First-principles data

[DFT (PBE)] NbIn3N4 (space group No. 221) (remark: doubtful: it includes the strain energy of another functional's geometry): excess enthalpy over a mechanical mixture of Fm-3m InN and Fm-3m NbN = 230.8 meV/atom
[DFT (PBEsol)] Nb3InN4 (space group No. 221) (remark: doubtful: the cell and its end members may not have kept one structure): excess enthalpy over a mechanical mixture of Fm-3m InN and Fm-3m NbN = 233.3 meV/atom